crystal  symmetry  case  functional  remark  result
CsCl-type RuSi  -  antimony replacing silicon, 1 in 16  DFT-HSE06  doubtful  ΔE_sub 2.93 eV
FePt9Ga2  P4/mmm  neutral gallium on the platinum site (site 3 of 4), 48-atom cell  DFT-r2SCAN  not the ground state  DOS within ~0.4 eV of EF 0.544 states/eV per atom; spin polarization near the Fermi level 1.49 %; M_tot per cell 20.36 μ_B; largest atomic spin magnetic moment 3.653 μ_B
wurtzite CdTe  P63mc  germanium replacing tellurium, 25% Ge  DFT-HSE06  -  calculated energy gap between occupied and unoccupied states 0.000 eV
NaAuC2  P4/mmm  (110)-oriented surface, 5.3 Å film  DFT (LDA)  -  CBM depth below vacuum 3.96 eV
NiSe4S2F2  Cm  -  rev-vdW-DF2  -  volume 20.4 Å^3/atom
MgY2Ga2  P4/mbm  (100)-oriented surface, 11.0 Å film  DFT (LDA)  -  work function Φ 3.40 eV
LiNbO3-type ZnTiO3  R3c  tin replacing titanium, 1 in 8  MS1  doubtful: it includes the strain energy of another functional's geometry  ΔE_sub 4.52 eV
V14WMo  Cmmm  neutral V vacancy (site 5 of 6), 32-atom cell, from the pure elements  DFT-r2SCAN  -  defect formation energy 3.16 eV
W2TiMoS8  Pmm2  neutral H interstitial, 24-atom cell  r2SCAN+D3(BJ)  -  DOS within ~0.4 eV of EF 0.180 states/eV per atom
Mn3Fe4  R3  Ru substituting for Fe (site 2 of 2), 1 in 20  r2SCAN+rVV10  -  DOS within ~0.4 eV of EF 0.774 states/eV per atom; spin polarization near the Fermi level -51.95 %; M_tot per cell 108 μ_B; largest atomic spin magnetic moment 3.718 μ_B
V8CdIr7  C2/m  far pair  DFT-HSE06  doubtful: it includes the strain energy of another functional's geometry  pair binding energy (negative = bound) 0.784 eV
CaCuBi  Pnma  neutral bismuth vacancy, 24-atom cell  DFT-PBEsol  doubtful: the result may have an error that comes from the set-up or the analysis  mean outward relaxation of the nearest neighbours around the defect -0.042 Å
Fe2Pd4Ni5  C2/m  -  optPBE-vdW  -  DOS within ~0.4 eV of EF 1.047 states/eV per atom; spin polarization near the Fermi level -53.30 %; largest atomic spin magnetic moment 2.906 μ_B
Be2Hg5Te7  Cm  neutral Hg vacancy (site 4 of 5), 42-atom cell  DFT-PBEsol  doubtful  M_tot per cell 0.377 μ_B; largest atomic spin magnetic moment 0.026 μ_B
CaMgPt2Al  I-4m2  (100)-oriented surface, 12.3 Å film  rev-vdW-DF2  -  DOS within ~0.2 eV of EF 0.388 states/eV per atom
BaMg2Ga6  Immm  zinc replacing gallium (3-fold site), 1 in 24  DFT (LDA)  -  DOS within ~0.4 eV of EF 0.336 states/eV per atom
V2Pd  Fd-3m  neutral vanadium on the palladium site, 24-atom cell  DFT-r2SCAN  -  mean outward relaxation of the nearest neighbours around the defect -0.014 Å; greatest distance moved by any host atom 0.027 Å
Ti2FeCoSb2  R3m  (11-20)-oriented surface, 6.2 Å film  DFT-PBEsol  doubtful: the smearing may have much effect on the result  net magnetization 0.17 μ_B/atom
VNbO4  P2/c  -  DFT-PBEsol  -  volume 10.6 Å^3/atom
Gd2Bi2S3O3  Cm  -  DFT-r2SCAN  doubtful: it includes the strain energy of another functional's geometry  GdBiO3–GdBiS3 mixing energy (Cm endmembers as reference) -33.56 meV/atom
CsEuS2  R-3m  -  DFT-PBEsol  -  DOS within ~0.2 eV of EF 1.082 states/eV per atom; average vF 1.313 10⁵ m/s; spin polarization near the Fermi level 99.99 %; largest atomic spin magnetic moment 6.212 μ_B
TiNb6Ga  Amm2  aluminum replacing gallium, 1 in 4  r2SCAN+SOC  -  DOS within ~0.4 eV of EF 1.005 states/eV per atom
Cd2SnBr6  C2/m  neutral Sn-on-Cd antisite, 36-atom cell, from the pure elements  r2SCAN+D3(BJ)  -  defect formation energy 0.80 eV
Cd2GeAs4  Pnma  silver replacing cadmium, 1 in 8  DFT (LDA)  -  ΔE_sub 0.50 eV